First-principles data

crystal  space group  system  theory  result
rhombohedral Ge13Si  R3  Sn substituting for Ge (Sn_Ge) (site 5 of 5), 1 out of 52  PBEsol+D3  calculated energy separation between the highest filled and lowest empty states 0.116 eV
trigonal InSiTe3  P-31m  Sn substituting for Te (Sn_Te), 1 out of 18  r²SCAN+rVV10  calculated energy separation between the highest filled and lowest empty states 0.022 eV
monoclinic Ti5Pt4NiGe5 (titanium platinum nickel germanide)  Cm  neutral missing Ge atom (v_Ge) (site 2 of 5), calculated in a cell of 45 atoms  r²SCAN+rVV10  calculated energy separation between the highest filled and lowest empty states 0.000 eV
Ti2Ru3Sb2  R3m  neutral Ru vacancy (site 2 of 3), 28-atom cell  DFT (LDA)  calculated energy separation between the highest filled and lowest empty states 0.000 eV
trigonal GeSb4Se4  P-3m1  -  revPBE0  calculated energy separation between the highest filled and lowest empty states 0.127 eV
rhombohedral LiLuC2O6  R-3  Ti substituting for Lu (Ti_Lu), 1 out of 4  DFT-HSE06  calculated energy separation between the highest filled and lowest empty states 3.162 eV; total spin moment per cell 1 μB; largest local spin magnetic moment μ_spin 0.908 μB
In2Ga5Sb7  P1  S substituting for Sb (site 5 of 7), 1 in 14  BEEF-vdW  calculated energy separation between the highest filled and lowest empty states 0.000 eV
tetragonal PbTiO3  P4mm  Cr substituting for Ti, 1 in 8  DFT-HSE06  calculated energy separation between the highest filled and lowest empty states 1.497 eV; total spin moment per cell 2 μB; largest local spin magnetic moment μ_spin 2.080 μB